Simulation summary

1. (0001) face of beta-Si3N4 carrying 6.0 OH and 6.0 NH groups per square nanometer, etch step (*N)2(*NH)Si(OH) + H2O(g) + H2O(g) → (*N)(*NH)Si(OH)2 + *NH + H2O(g) (H2O breaking the Si-N back bond (to *N), with a second H2O as the proton's relay), 1.50 nm² surface cell: HSE06-D3(BJ)//r²SCAN+rVV10 with a CCSD(T) cluster correction (remark: not checked against measurements; a better way to the gas may need less; the surface is metastable, as it has a lower form) desorption energy of the gas-phase product 0.39 eV
2. Cl/Al(111) at a coverage of 3.6 atoms/nm², recoil ejection of Cl from the surface, kick along the outward normal to the Cl atom, which has 1 Cl-Al bond to the surface and is outermost, 0.83 nm² cell at 0 K, one trajectory after a recoil of 4.139 eV, the departing fragment being the kicked atoms with any ligands that hung on them, less any that have broken away: r²SCAN molecular dynamics maximum restoring force on the departing fragment 2.50 eV/Å, rise of the departing fragment at the greatest force 1.83 Å
3. alpha-Al2O3 in R-3c, C_O-Ge_Al complex, charge +1, spin 1, about C1 symmetry, nucleus: Al with 5 O at 1.84 to 1.97 Å and 1 C at 1.98 Å, 1.98 Å from the atom with the most spin: DD-PBE0 on HSE06 geometries (remark: the isotropic part lacks core polarization) isotropic ²⁷Al HFCC 18.5 MHz, ²⁷Al dipolar hyperfine coupling b (A∥ = a_iso + 2b) 5.26 MHz
4. an O vacancy near the interface of SiO2 on Si0.75Ge0.25(001) strained to Si, 2.0 Å into the amorphous SiO2 from interface 1, total charge 0, reaction: Si-Si + HF → Si-F + H-Si: r²SCAN+rVV10 + transition-state theory with a kT/h prefactor (remark: one path at one site in one model; may include a change elsewhere in the stack; not checked against measurements) base-10 logarithm of the zero-point-corrected forward rate in s⁻¹ at 125 °C 1.4, base-10 logarithm of the zero-point-corrected forward rate in s⁻¹ at 400 °C 6.3, base-10 logarithm of the reverse rate constant (s⁻¹) including zero-point energy at 125 °C -17.5, base-10 logarithm of the reverse rate constant (s⁻¹) including zero-point energy at 400 °C -4.9
5. bare C54-TiSi2(001), O atom (bonded to 2 Si and Ti of the surface) of reacted SO2 (split into 2 × O (on Si and Ti) and S (on Si and Ti)), coverage 0.64 per nm²: r²SCAN+rVV10 (remark: the thin slab distorts; the surface is metastable, as it has a lower form; other products may be lower) d_min(O_ads–Si_surf) 1.78 Å, maximum bond length r_max(O–Si_surf) 1.79 Å, O–Ti bond length to the surface 2.16 Å, vertical offset Δz from the highest non-H atom of the pre-adsorption surface 0.8 Å
6. amorphous In-Ga-Zn oxide (In:Ga:Zn = 1:2:1), O atom (neighbours Ga at 1.85 Å (which has 4 O), Ga at 1.95 Å (4 O), Ga at 1.97 Å (4 O); 2.09 Å from the defect) at an O vacancy (charge +2; the missing O was bonded to 2 Ga and 1 Zn; nearest metals Ga at 1.9 Å, Zn at 2.3 Å, Ga at 2.6 Å, Zn at 3.2 Å and Zn at 3.2 Å): r²SCAN with a full core hole (remark: such values missed their lab check; a learned potential made the glass) change in oxygen K-edge X-ray absorption onset energy from that of the same atom without the defect -0.67 eV, ΔE_centroid (O K-edge XAS, relative to the same atom without the defect) -0.22 eV
7. single H trapped at an O vacancy in amorphous In–Y–O with an In:Y cation ratio of 5:1, mean of the values at the individual sites: r2SCAN meta-GGA (remark: a learned potential made the glass; not checked against measurements; leaves out levels buried in the valence band, so may be too shallow; some of its traps are shallow in r2SCAN, and may ionise in a larger cell) occupied Kohn–Sham defect level relative to the CBM, q = -1 -0.13 eV
8. amorphous multicomponent oxide with In, Ga and Zn cations in a mole ratio of 1:4:1, O atom (bonded to 2 Ga and 2 Zn; 2.75 Å from the defect) at an O vacancy holding one H (charge -1; as H on metal; the missing O was bonded to 1 In, 2 Ga and 1 Zn; nearest metals Zn at 2.1 Å, In at 2.2 Å, Ga at 2.2 Å, Ga at 2.8 Å and Zn at 3.1 Å): LAK on r²SCAN geometries (remark: such values missed their lab check; a learned potential made the glass; it may ionize in a larger cell; metals trap two of the electrons, and in HSE06 such forms are almost never as stable as charge +1) ¹⁷O QCC (C_Q) 3.79 MHz
9. Sb2Te3, Te recoil, tetradymite structure, 6 bonded Sb neighbours, 140-atom simulation cell, 0 K, lattice from r2SCAN+rVV10, PKA velocity along [0.66 -1 0.34 -0.02], misaligned 48° from the nearest bond direction, straight-line closest approach 0.9 Å to the Te atom 4.2 Å downstream, single MD trajectory after a 15.7 eV recoil: r²SCAN molecular dynamics kinetic energy of the primary knock-on atom at 77.6 fs 2.24 eV, kinetic energy of the primary knock-on atom at 120.57 fs 0.24 eV, kinetic energy of the primary knock-on atom at 178.52 fs 0.33 eV, kinetic energy of the primary knock-on atom at 261.02 fs 0.44 eV, kinetic energy of the primary knock-on atom at 396.02 fs 0.27 eV, kinetic energy of the primary knock-on atom at 591.02 fs 0.25 eV
10. gas-phase dissociative electron attachment e⁻ + CoH(cod) → Co(cod) + H⁻, cod: 1,5-cyclooctadiene: B2GP-PLYP-D3(BJ)//ωB97X-D3(BJ) (remark: not checked against measurements; a ground state's spin is unsure; spin-contaminated; an electronic state is unsure) thermodynamic energy threshold E_thr at 0 K 1.95 eV
11. cubic Y2O3 in Ia-3, interstitial O next to interstitial O, charge -1, spin 1/2, about C1 symmetry, nucleus: Y with 7 O at 2.26 to 2.36 Å, 2.26 Å from the atom with the most spin: HSE06 hybrid DFT (remark: this charge is never the stable one) net unpaired spin inside the atomic Voronoi polyhedron -0.009 electrons, l = 0 projected spin population in the atom's PAW sphere -0.002 electrons, p-projected spin magnetization within the atom's PAW sphere -0.004 electrons, d-orbital spin population in the atom's PAW sphere -0.010 electrons, f-electron spin density integrated over the atomic PAW sphere 0.001 electrons
12. wurtzite AlN, Hf_Al-H_i complex, global-minimum configuration found for each charge state: HSE06 hybrid DFT (remark: the pair may not be bound; not checked against measurements) (2+/0) CTL above the VBM 2.38 eV, pressure coefficient of the energy separation from the VBM up to the (+2/0) level 2 meV/GPa, pressure coefficient of the (+2/0) transition level relative to the conduction band, as depth below the CBM 41 meV/GPa